DFT results

We ran r²SCAN on orthorhombic Ga$_2$AlBP$_4$ (Amm2, orthorhombic) and found that its unit cell dimension a is 3.697 angstrom, its lattice parameter b is 7.440 angstrom, its cell length c is 10.52 angstrom, its D$_{calc}$ is 3.456 g/cc and its average nearest-neighbour interatomic distance is 2.180 angstrom.

We ran HSE06 on tetragonal Cs$_2$RbTlCl$_4$ (I4/mmm, tetragonal) (+2% uniaxial strain along [001]) and found that its unit cell dimension a is 6.813 angstrom, its cell length c is 13.93 angstrom, its D$_{calc}$ is 3.582 g/cc, its average nearest-neighbour interatomic distance is 3.396 angstrom, its shortest Tl–X distance (X in the first shell) is 3.377 angstrom and its longest Tl–X distance (X = first-shell neighbor) is 3.406 angstrom.

We ran r²SCAN on trigonal InGa$_2$Al$_3$Sb$_6$ (P3m1, trigonal) and found that its unit cell dimension a is 4.402 angstrom, its cell length c is 21.57 angstrom, its D$_{calc}$ is 4.888 g/cc, its average nearest-neighbour interatomic distance is 2.676 angstrom, its shortest Ga–X distance (X in the first shell) is 2.659 angstrom and its longest Ga–X distance (X = first-shell neighbor) is 2.685 angstrom.

We ran HSE06 on orthorhombic ordered CdS$_{0.25}$Se$_{0.75}$ (Pmn2$_1$, orthorhombic) (at 4.5 GPa) and found that its unit cell dimension a is 8.394 angstrom, its lattice parameter b is 7.269 angstrom, its cell length c is 6.846 angstrom, its D$_{calc}$ is 5.713 g/cc, its average nearest-neighbour interatomic distance is 2.530 angstrom and its shortest Cd–X distance (X in the first shell) is 2.492 angstrom.